Formula & System & Functional & Remark & Result \\
\hline
bare InP(110) & C atom (bonded to 3 H and Si; one of 6 alike) of intact adsorbed SiMe3(NHSiMe3), coverage 0.68 per nm² & HSE06 ΔSCF on r2SCAN+rVV10 geometries & its lab check passed, but had no case like this & E$_B$(C 1s) (adsorbate-free surface E$_{vac}$ = 0, calibrated to one experimental line) 289.62 eV \\
amorphous oxide of In and Ga in the atomic ratio 1:5 & O atom (bonded to 2 In and 1 Ga; 3.14 Å from the defect) at an O vacancy (charge 0; the missing O was bonded to 1 In and 2 Ga; nearest metals In at 1.8 Å, Ga at 1.8 Å, Ga at 3.0 Å, Ga at 3.1 Å and Ga at 3.5 Å) & r²SCAN & such values missed their lab check; a learned potential made the glass & electric quadrupole coupling constant C_Q of the O-17 nucleus -3.85 MHz; asymmetry parameter η of the electric field gradient tensor 0.50 \\